DFT results

[rVV10] GeSeTe [Pmm2], freestanding sheet, 2 layers: mean density of states in a window of roughly ±0.2 eV centred on E_F = 0.386 states/eV per atom
[EV93] NbPt₃Al₂ [P4/mmm]: mean density of states in a window of roughly ±0.2 eV centred on E_F = 0.498 states/eV per atom
[PBEsol] (010) Ta₅Rh surface [Cmmm], 13.6 Å film: mean density of states in a window of roughly ±0.2 eV centred on E_F = 0.964 states/eV per atom
[LDA] (110) Ir₅CuAl₄ surface [P4/mmm], 6.3 Å film: mean density of states in a window of roughly ±0.2 eV centred on E_F = 0.794 states/eV per atom
[HISS] Co₂PtNi₂, (001) thin film, about 8 Å thick ({110} on the underlying tetragonal axes), with Fe for the outermost Co: mean density of states in a window of roughly ±0.2 eV centred on E_F = 0.190 states/eV per atom, spin polarization near E_F = 18.01 %, largest on-site spin moment = 3.518 μB
[r²SCAN+D3(BJ)] (100) TiNbO₄ surface [Pmma], 7.8 Å film: mean density of states in a window of roughly ±0.2 eV centred on E_F = 0.172 states/eV per atom, spin polarization near E_F = 99.63 %, largest on-site spin moment = 0.471 μB
[HSE06] (100) TaNb₆Mo₂ surface [C2/m], 19.5 Å film: mean density of states in a window of roughly ±0.2 eV centred on E_F = 0.852 states/eV per atom
[PBEsol] (110) VAgAl₂ surface [P4/mmm], 5.8 Å film: mean density of states in a window of roughly ±0.2 eV centred on E_F = 0.607 states/eV per atom, spin polarization near E_F = -47.86 %, largest on-site spin moment = 0.961 μB
[PBEsol] (001) BaPdGe surface [P2₁3], 10.1 Å film: mean density of states in a window of roughly ±0.2 eV centred on E_F = 0.635 states/eV per atom
[rVV10] (100) titanium monosilicide surface [Cmmm], 9.0 Å film: mean density of states in a window of roughly ±0.2 eV centred on E_F = 0.840 states/eV per atom
[PBEsol] Mg2Pd3Sn [P-3m1], (10-10) surface, 15.6 Å film: mean density of states in a window of roughly ±0.2 eV centred on E_F = 0.386 states/eV per atom
[mBEEF] (112̄0) MgCu₂In surface [P6₃/mmc], 10.9 Å film (remark: doubtful): mean density of states in a window of roughly ±0.2 eV centred on E_F = 0.400 states/eV per atom
[BEEF-vdW] (110) AuSn₄ surface [I4₁/a], 8.8 Å film: mean density of states in a window of roughly ±0.2 eV centred on E_F = 0.452 states/eV per atom
[MS-B86bl] MnAu6Ag2 [C2/m], (100) surface, 8.6 Å film: mean density of states in a window of roughly ±0.2 eV centred on E_F = 0.312 states/eV per atom, largest on-site spin moment = 4.273 μB
[rMS-RPBEl] Ta₃Mo, (001) thin film, about 11 Å thick ({332} on the underlying cubic axes), with W for the outermost Ta: mean density of states in a window of roughly ±0.2 eV centred on E_F = 0.770 states/eV per atom
[PBEsol] (110) TiPdNiSn surface [F4̄3m], 4.4 Å film: mean density of states in a window of roughly ±0.2 eV centred on E_F = 1.001 states/eV per atom
[HSE06] ordered Ta₂W₀.₅Mo₀.₅ [P4/mmm]: mean density of states in a window of roughly ±0.2 eV centred on E_F = 0.775 states/eV per atom
[HSE06] TaNb₂, (001) thin film, about 10 Å thick, with Ni for the outermost Nb: mean density of states in a window of roughly ±0.2 eV centred on E_F = 0.945 states/eV per atom
[r²SCAN+SOC] (010) Ag₇Zn₂Ga₂ surface [Imm2], 17.6 Å film: mean density of states in a window of roughly ±0.2 eV centred on E_F = 0.279 states/eV per atom
[HSE06] (110) FeNi₃P₂ surface [C2/c], 13.5 Å film: mean density of states in a window of roughly ±0.2 eV centred on E_F = 0.178 states/eV per atom
[r²SCAN+SOC] (001) ordered WGe₀.₅Si₁.₅ surface [P2₁/m], 7.9 Å film: mean density of states in a window of roughly ±0.2 eV centred on E_F = 0.437 states/eV per atom
[r2SCAN] (001) Ti₈ZnSb₂ surface [C2/m], 12.7 Å film: mean density of states in a window of roughly ±0.2 eV centred on E_F = 1.220 states/eV per atom
[PBEsol] (100) ZrRhPdAl surface [I4̄m2], 4.1 Å film: mean density of states in a window of roughly ±0.2 eV centred on E_F = 0.651 states/eV per atom
[PBEsol] (0001) Fe₂Ga₃ surface [P3̄m1], 9.8 Å film: mean density of states in a window of roughly ±0.2 eV centred on E_F = 0.828 states/eV per atom, spin polarization near E_F = -52.04 %, largest on-site spin moment = 2.106 μB